Simulation summary

r²SCAN+U+rVV10 run on CoSiC4O4F3 [Cmce, No. 64] finished: avg. Bader vol. (Co) = 12.0 Å3, avg. Bader vol. (Si) = 5.5 Å3, avg. Bader vol. (C) = 10.6 Å3, avg. Bader vol. (O) = 19.6 Å3, avg. Bader vol. (F) = 17.6 Å3
r²SCAN run on SrLaGa4 [Immm, No. 71] finished: avg. Bader vol. (Sr) = 20.2 Å3, avg. Bader vol. (La) = 24.9 Å3, avg. Bader vol. (Ga) = 25.7 Å3
r²SCAN run on Y3Zn2In2 [C2/m, No. 12] finished: avg. Bader vol. (Y) = 18.3 Å3, avg. Bader vol. (Zn) = 23.0 Å3, avg. Bader vol. (In) = 36.2 Å3
r²SCAN run on Dy2Zn(SO4)2(TeO3)2 [P-1] finished: avg. Bader vol. (Dy) = 13.2 Å3, avg. Bader vol. (Zn) = 8.4 Å3, avg. Bader vol. (Te) = 19.0 Å3, avg. Bader vol. (S) = 3.5 Å3, avg. Bader vol. (O) = 14.6 Å3
r²SCAN run on PuGa4 [Imma, No. 74] finished: avg. Bader vol. (Pu) = 21.4 Å3, avg. Bader vol. (Ga) = 18.2 Å3
r²SCAN run on Li8P2S [Immm, No. 71] finished: avg. Bader vol. (Li) = 3.6 Å3, avg. Bader vol. (P) = 43.0 Å3, avg. Bader vol. (S) = 38.5 Å3
r²SCAN run on Ni6PdCu5 [Immm, No. 71] finished: avg. Bader vol. (Ni) = 11.0 Å3, avg. Bader vol. (Pd) = 14.6 Å3, avg. Bader vol. (Cu) = 10.8 Å3
r²SCAN run on Tl2BaTa2O7 [I4/mmm, No. 139] finished: avg. Bader vol. (Tl) = 27.4 Å3, avg. Bader vol. (Ba) = 20.3 Å3, avg. Bader vol. (Ta) = 9.1 Å3, avg. Bader vol. (O) = 13.3 Å3
r²SCAN run on Ba3CaPt2O9 [C2/c, No. 15] finished: avg. Bader vol. (Ba) = 23.5 Å3, avg. Bader vol. (Ca) = 10.5 Å3, avg. Bader vol. (Pt) = 11.5 Å3, avg. Bader vol. (O) = 13.4 Å3
r²SCAN run on Ag5Ga3 [P-4m2, No. 115] finished: avg. Bader vol. (Ag) = 17.6 Å3, avg. Bader vol. (Ga) = 15.9 Å3
r²SCAN run on TaFe4 [I4/m, No. 87] finished: avg. Bader vol. (Ta) = 14.3 Å3, avg. Bader vol. (Fe) = 12.4 Å3
r²SCAN+U run on Ba2PbNpO6 [C2/m, No. 12] finished: avg. Bader vol. (Ba) = 24.7 Å3, avg. Bader vol. (Pb) = 20.3 Å3, avg. Bader vol. (Np) = 13.8 Å3, avg. Bader vol. (O) = 15.1 Å3